## orthorhombic Sr₂Pd₂GaAl (space group Ibam)
r²SCAN results
resistivity–mean free path product along the worst axis: 46.8 ×10⁻¹⁶ Ω m²

## hexagonal Pd₂Zn₃In (space group P6/mmm)
r²SCAN results
resistivity–mean free path product along the worst axis: 11.1 ×10⁻¹⁶ Ω m²

## orthorhombic FeNi₂Rh₃ (space group Cmmm)
r²SCAN results
resistivity–mean free path product along the worst axis: 10.5 ×10⁻¹⁶ Ω m²
spin polarization P of the electric current: 51 %

## tetragonal Mg₅AgIn₂Ga₂ (space group P4/mbm)
r²SCAN results
resistivity–mean free path product along the worst axis: 20.5 ×10⁻¹⁶ Ω m²

## monoclinic ScZrCu₃ (space group C2/m)
r²SCAN results
resistivity–mean free path product along the worst axis: 37.0 ×10⁻¹⁶ Ω m²

## orthorhombic Sr₂RhPtGa₄ (space group Amm2)
r²SCAN results
resistivity–mean free path product along the worst axis: 25.2 ×10⁻¹⁶ Ω m²

## tetragonal La₂MnAgAs₂O₂ (space group P4̄m2)
r²SCAN results
resistivity–mean free path product along the worst axis: 132 ×10⁻¹⁶ Ω m²
spin polarization P of the electric current: 100 %

## Cu7Ag (space group P4/mmm)
r²SCAN results
resistivity–mean free path product along the worst axis: 7.88 ×10⁻¹⁶ Ω m²

## hexagonal Hf₆GaAs₂ (space group P6̄2m)
r²SCAN results
resistivity–mean free path product along the worst axis: 86.4 ×10⁻¹⁶ Ω m²

## Sc6AgZn3 (space group P21/m)
r²SCAN results
resistivity–mean free path product along the worst axis: 39.7 ×10⁻¹⁶ Ω m²

## monoclinic Ba₈PdAu₂P (space group P2/m)
r²SCAN results
resistivity–mean free path product along the worst axis: 77.5 ×10⁻¹⁶ Ω m²

## tetragonal Sc₄GeS₃ (space group I4/mmm)
r²SCAN results
resistivity–mean free path product along the worst axis: 16.9 ×10⁻¹⁶ Ω m²